HSE06@PBE run on SnS2, 2D form finished: electron affinity (EA) = 4.9 eV
HSE03 run on Mg2NiBr6 (space group C2/m), sheet, 2 layers finished: electron affinity (EA) = 4.2 eV
LDA run on Hf2ZrTiSe8 (space group P2), sheet, 1 layer finished: electron affinity (EA) = 5.6 eV
PBEsol run on Hg3SSe2(100) slab (space group Cmc2_1, no. 36), 12.8 Å thick layer finished: electron affinity (EA) = 4.9 eV
r2SCAN run on Sn3P4(11-20) slab (space group R-3m, no. 166), 8.2 Å thick layer finished: electron affinity (EA) = 4.8 eV
TASK run on PdTeI2, 2D form finished: electron affinity (EA) = 5.3 eV
PBEsol run on SrBi2O6(11-20) slab (space group P-31m, no. 162), 5.6 Å thick layer finished: electron affinity (EA) = 6.2 eV
HSE06 run on FeSeO4(100) slab (space group Pmn2_1, no. 31), 11.9 Å thick layer (remark: not the ground state) finished: electron affinity (EA) = 4.2 eV
HSE06 run on Y2CrMnO6(010) slab (space group P2_1/c, no. 14), 11.3 Å thick layer (remark: not the ground state) finished: electron affinity (EA) = 3.4 eV
HSE06 run on Pb3SeTe2 (space group P4/nmm), (110) surface, 9.6 Å film finished: electron affinity (EA) = 3.6 eV
optPBE-vdW run on In5P3Sb2 (space group C2), (100) surface, 19.4 Å film finished: electron affinity (EA) = 3.8 eV
r2SCAN run on α-HGaO2(010) slab, 7.4 Å thick layer finished: electron affinity (EA) = 3.7 eV
mBEEF run on KSrRhH6(110) slab (space group F-43m, no. 216), 8.1 Å thick layer finished: electron affinity (EA) = 1.8 eV
HSE06 run on HfO2, thin film exposing the (110) face, thickness ≈ 11 Å, S substituted for the outermost O finished: electron affinity (EA) = 3.5 eV
HISS run on Na4CdAs2(11-20) slab (space group R-3m, no. 166), 10.2 Å thick layer finished: electron affinity (EA) = 2.8 eV
r2SCAN run on HgZn3S4(11-20) slab (space group P3m1, no. 156), 5.8 Å thick layer finished: electron affinity (EA) = 3.8 eV
vdW-DF3-opt2 run on Te2As2Se, 2D form finished: electron affinity (EA) = 4.4 eV
r2SCAN run on RbAuTe(11-20) slab (space group P6_3/mmc, no. 194), 7.0 Å thick layer finished: electron affinity (EA) = 2.6 eV
HSE06 run on InTiF5(010) slab (space group Imm2, no. 44), 13.4 Å thick layer finished: electron affinity (EA) = 5.1 eV
PBEsol run on In4N3As(11-20) slab (space group P3m1, no. 156), 5.5 Å thick layer finished: electron affinity (EA) = 4.7 eV
PBEsol run on WTiSiC3(11-20) slab (space group P3m1, no. 156), 4.7 Å thick layer finished: electron affinity (EA) = 4.4 eV
HISS run on PdCo2Ta4Se12, neutral Va_Se (site 6 of 6) in a sheet, 38 atoms/cell finished: electron affinity (EA) = 5.6 eV
HSE06 run on HfZrTiS6, Cl substituting for S (next to 2 Hf and 1 Zr) in a sheet, 5.56% Cl (remark: doubtful: the k-mesh, or the interpolation on it, may be too coarse) finished: electron affinity (EA) = 5.0 eV
HSE06 run on Ga3AlAs2Sb2(010) slab (space group Cm, no. 8), 10.5 Å thick layer finished: electron affinity (EA) = 4.0 eV